Crystal; Symmetry; Case; Functional; Remark; Result
cubic AlRu; No. 221; O_i defect, most favorable position, O surrounded by 2 Al and 4 Ru atoms; DFT-r2SCAN; -; "closest O-Al contact 1.81 angstrom; closest O-Ru contact 2.16 angstrom; separation of the oxygen atom from the closest ideal O-neighboring aluminum lattice site 1.49 angstrom"
low-density amorphous InGaZnO4 (5.24 g/cm³); -; O atom (bonded to 1 Ga and 2 Zn at 1.84 to 1.95 Å), pristine, quenched model 7; HSE06 on r²SCAN geometries; "such values missed their lab check; a learned potential made the glass"; NQCC C_Q for ¹⁷O 5.65 MHz